DFT results

* trigonal LaCu<sub>2</sub>NaAs<sub>2</sub> (space group P-3m1): HSE06 hybrid DFT (remark: doubtful: it includes the strain energy of another functional's geometry) formation energy per atom -0.84 eV atom⁻¹
* monoclinic Si<sub>6</sub>H<sub>14</sub>O<sub>5</sub> (space group C2), at 3 GPa: CHGNet 0.3.0+D3(BJ) (machine-learned potential) mean atomic volume 9.5 Å³/atom
* SnSi3Bi4S4 (space group P1): PET-OMat-S+D3(BJ) (machine-learned potential) formation energy per atom -0.21 eV atom⁻¹
* Ca2LiAuIn4 (space group Amm2): r²SCAN+SOC (remark: doubtful: it includes the strain energy of another functional's geometry) formation energy per atom -0.54 eV atom⁻¹
* tetragonal AlGa<sub>4</sub>CuTe<sub>8</sub> (space group P-42m): PET-OMat-S (machine-learned potential) mean atomic volume 31.3 Å³/atom
* monoclinic Hg<sub>6</sub>PbZnS<sub>8</sub> (space group Pm): DFT (PBEsol) mean S-site bond distance (CN = 4) 2.558 Å
* orthorhombic Hg<sub>3</sub>ZnSTe<sub>3</sub> (space group Pmm2): DFT (PBEsol) formation energy per atom -0.21 eV atom⁻¹
* orthorhombic ZnCuRhMg (space group Pmmm): HSE06 hybrid DFT (remark: doubtful: it includes the strain energy of another functional's geometry) formation energy per atom -0.43 eV atom⁻¹
* tetragonal Ga<sub>2</sub>Ni<sub>3</sub>IrMn<sub>2</sub> (space group P-4m2): DFT (PBEsol) speed of sound (longitudinal, polycrystalline) 5.250 km/s, polycrystalline transverse sound velocity 2.630 km/s, Debye temperature derived from elastic moduli 382.1 K
* C16H10ZnN4S4 (space group C2), +2% biaxial strain in the (010) plane, other dimensions held: DD-r²SCANH calculated electronic band gap 4.90 eV
* hexagonal AlGaSe<sub>2</sub> (space group P-6m2): DFT-LDA (remark: without LO-TO splitting) top zone-centre optical mode 458 cm-1
* Cu3Ag (space group I4/mmm): DFT (PBEsol) density of states within about 0.2 eV of the Fermi energy 0.291 states/eV per atom, average Fermi velocity 10.83 10⁵ m/s
* tetragonal SnBa<sub>5</sub> (space group P4/mmm), on the lattice of Ba5Ga: PET-OMat-S (machine-learned potential) incompressibility 12 GPa
* rhombohedral Pb<sub>4</sub>MgS<sub>3</sub>Se<sub>2</sub> (space group R3m): DFT (PBEsol) formation energy per atom -0.52 eV atom⁻¹
* half-Heusler BiNiY (space group F-43m): PET-OMat-S+D3(BJ) (machine-learned potential) mean atomic volume 21.9 Å³/atom
* Ru5Ir2Si2Ge2 (space group P3m1): mBEEF density of states within about 0.4 eV of the Fermi energy 0.718 states/eV per atom, spin polarization around the Fermi energy -12.58 %, maximum spin magnetic moment on a single atom 1.030 μB
* monoclinic LiKTeBr<sub>4</sub>Cl<sub>2</sub> (space group C2): HSE06 hybrid DFT (remark: doubtful) directional harmonic mean hole mass ⟨1/m<sub>h</sub>*⟩⁻¹ 3.391 mₑ
* trigonal Ni<sub>2</sub>TiLaGe<sub>2</sub> (space group P-3m1): RPA@r²SCAN formation energy per atom -0.73 eV atom⁻¹
* VPtGa (space group Cmcm), -4.5% uniaxial strain along [010], other dimensions held: r2SCAN meta-GGA calculated electronic band gap 0.00 eV
* MgPbZn2Se4 (space group I-42m): DFT (PBEsol) mean atomic volume 26.9 Å³/atom
* cubic CdHg<sub>2</sub>La (space group Fm-3m), on the lattice of LaHg2Tl: r2SCAN meta-GGA VRH shear modulus G 12.27 GPa, polycrystalline Young's modulus (Hill) 33.83 GPa, elastic stiffness coefficient c<sub>11</sub> 61.97 GPa, elastic stiffness coefficient c<sub>12</sub> 38.44 GPa, elastic stiffness coefficient c<sub>44</sub> 12.62 GPa, Voigt-Reuss-Hill Poisson ratio ν<sub>VRH</sub> 0.378
* tetragonal Cu<sub>3</sub>IrSc<sub>4</sub> (space group P4/mmm): r2SCAN meta-GGA mean atomic volume 16.8 Å³/atom
* CsCl-type SrTe (space group Pm-3m), at 3 GPa: r2SCAN meta-GGA directional harmonic mean hole mass ⟨1/m<sub>h</sub>*⟩⁻¹ 0.259 mₑ, median photon energy hν for optical transitions 4.884 eV
* tetragonal Sc<sub>2</sub>Ba<sub>2</sub>O<sub>5</sub> (space group P4/mmm): MACE-MPA-0 (machine-learned potential) incompressibility 106 GPa
* tetragonal ZnNi<sub>2</sub>Sc (space group P4/mmm), on the lattice of TiNi2Zn: PET-OMat-S (machine-learned potential) incompressibility 175 GPa
* trigonal Ag<sub>2</sub>CaSrAsP (space group P-3m1), +1.5% biaxial strain in the (0001) plane: N12 total energy per atom referenced to zero strain 5.087 meV/atom, average in-plane stress (σ<sub>xx</sub> + σ<sub>yy</sub>)/2 (tensile > 0) 2.458 GPa
* orthorhombic IF<sub>5</sub> (space group Cmc2<sub>1</sub>), at 1 GPa: CAM-B3LYP calculated electronic band gap 9.50 eV
* tetragonal Na<sub>4</sub>TeO<sub>5</sub> (space group I4): HSE06 hybrid DFT formation energy per atom -1.51 eV atom⁻¹
* triclinic Cd<sub>4</sub>ZnS<sub>4</sub>Se (space group P1): DFT (PBEsol) mean atomic volume 24.0 Å³/atom
* monoclinic SnHgGePAs (space group Pm): PET-MAD-S 1.6 (machine-learned potential) mean atomic volume 24.9 Å³/atom
* Ni2HfGe2 (space group I4/mmm): HSE06 hybrid DFT density of states within about 0.2 eV of the Fermi energy 0.335 states/eV per atom
* monoclinic PdMnSeS<sub>3</sub> (space group Cm): rSCAN (remark: doubtful: it includes the strain energy of another functional's geometry) formation energy per atom -0.48 eV atom⁻¹